{"compound": "(0001)-oriented β-Si₃N₄ covered by NH₂ and NH species at respective areal densities of 6.0 and 6.0 per nm²", "system": "etch step (*N)2GeF2 + HF(g) + H2O(g) → (*N)GeF3···*NH + H2O(g) (HF adding across the Ge-N back bond, with H2O as the proton's relay; once the site has reacted with 1 HF; Ge in place of the reacting Si atom; the site also has a dative bond to *NH2), in-plane cell area of 1.50 nm²", "method": "r²SCAN+rVV10", "zero-point energy term ΔZPE in the reaction barrier from the adsorbed state [eV]": -0.10, "zero-point energy correction to the co-adsorption energy of the two reactant molecules [eV]": 0.15}
{"compound": "amorphous SiO2 with 2.1 OSiMe3 and 2.1 OH per nm²", "system": "etch step (*O)3Si(OSi(CH3)3) + HF(g) + H2O(g) → (*O)2SiF(OSi(CH3)3) + *OH + H2O(g) (HF breaking the Si-O back bond, with H2O as the proton's relay), at the Si that starts bonded to O at 1.59, O at 1.61, O at 1.65 and O at 1.65 Å, whose 1.61 Å bond breaks, 1.45 nm² cell", "method": "rev-vdW-DF2//r²SCAN+rVV10", "remark": "not checked against measurements; one patch of a glass that a learned potential made; one site of one small amorphous model", "E_coads (both molecules before reaction, negative when bound) [eV]": -1.08, "relative energy of the separated products (separated reactants = 0) [eV]": -0.15, "ΔE_rxn (separated reactants → separated products, best site found) [eV]": -1.42, "energy of reaction from infinitely separated reactants to surface-bound products prior to desorption [eV]": -0.59}